First-principles data

| formula | symmetry | case | theory | ionization potential [eV] |
|---|---|---|---|---|
| Bi2CeLi3 | P-3m1 | (10-10) surface, 12.1 Å thin film | SCAN+rVV10 | 3.86 |
| CdO3Zn2 | I-4m2 | (100) surface, 6.6 Å thin film | PBEsol | 5.77 |
| Pb3Se3SnTe | P4mm | (110) surface, 9.4 Å thin film | HISS | 4.36 |
| CaCuBi | Pnma | (010) surface, 6.9 Å film | HISS | 4.10 |
| zinc-blende lithium chloride | - | (110) surface, 11.5 Å thin film | LAK | 8.03 |
| thorium nitride iodide (ThNI) | P4/nmm | 2D form, 3 layers thick | HSE06+D3(BJ) | 6.55 |
| RbFeO6I | P312 | (11-20) surface, 10.1 Å film | vdW-DF-cx | 6.02 |
| AuGaSe2 | Pna2_1 | (100) surface, 10.1 Å thin film | optB86b-vdW | 5.45 |
| CoI3 | C2/m | 2D form, 2 layers thick | r2SCAN+rVV10 | 5.74 |
| NaLiBe2P2 | P-3m1 | (11-20) surface, 5.5 Å film | LDA | 4.85 |
| Cd3SSeTe | P63mc | (10-10) surface, 7.5 Å film | mBEEF | 5.62 |
| scandium sesquitelluride (Sc2Te3) | Fddd | (001) surface, 18.2 Å thin film | TASK | 5.03 |
| Mg2MnS6Sc2 | - | (110)-oriented slab, approximately 10 Å thick, indexed in the ordered unit cell, with Se on the outermost S sites | PBEsol | 4.92 |
| Rb2MgZn2Se4 | C2/m | (010) surface, 8.0 Å film | WC | 4.45 |
| AlAsGa2Te3 | Cm | (010) surface, 8.2 Å thin film | PBEsol | 5.22 |
| BaCoO8Te2 | C2/m | (100) surface, 12.7 Å thin film | PBEsol | 5.08 |
| BaSrPtO3 | C2/m | (100) surface, 19.4 Å film | r²SCAN | 2.22 |
| PbAt2 | R-3m | sheet, 2 layers | LDA | 6.01 |
| Bi2FInO4 | C2/m | (010) surface, 5.1 Å thin film | PBEsol | 5.43 |
| Hf3SSe9Zr2 | Cm | 2D form, 2 layers thick | HSE06+D3 | 6.15 |
| chalcopyrite BeGeN2 | - | (110) surface, 4.4 Å thin film | r²SCAN | 5.82 |
| ilmenite-type zinc tin trioxide | - | (11-20) surface, 5.3 Å thin film | LDA | 7.21 |
| LuO4W | P2/c | (010) surface, 11.0 Å thin film | HSE06 | 3.62 |
| AlGa2InSe6 | C2/c | (001) surface, 13.0 Å thin film | PBEsol | 5.85 |
| AuPSr | P6_3/mmc | (11-20) surface, 4.3 Å thin film | r²SCAN | 3.56 |
| FrGaS2 | C2/c | (100) surface, 10.3 Å thin film | PBEsol | 5.04 |
| Mg3SSe2 | Cc | (010) surface, 18.6 Å thin film | r²SCAN | 6.41 |
| HgSSn | P3m1 | (11-20) surface, 5.9 Å thin film | PBEsol | 4.54 |
| Ag3PTe4 | Pmn2_1 | (100) surface, 13.0 Å thin film | HSE03 | 4.74 |
| CdGe2O5 | P-1 | (100) surface, 9.7 Å thin film | SOGGA | 6.70 |
| AlBInP3 | P3m1 | (11-20) surface, 3.7 Å thin film | LDA | 5.75 |
| CdMgSSe | Pmn2_1 | (100) surface, 4.2 Å thin film | MGGAC | 6.81 |